Calculated properties

self-consistent HSE06 on r²SCAN+rVV10 geometries gives a capacitor stack at 0 V (film: wurtzite GaN (0001), both electrodes: N-terminated MoN (0001)) (8 cation planes in the film, lattice mismatch taken up by straining the NiAs-type MoN, sharp-interface monodomain model) (remark: not checked against measurements; an electrode reconstructed; carriers spilled into the film in r2SCAN+rVV10, so barriers and fields reflect a pinned band edge, not the interface; a hybrid is unreliable in the metal) an out-of-plane electric field in the film (negative when opposite to the polarization) of 14.4 MV/cm.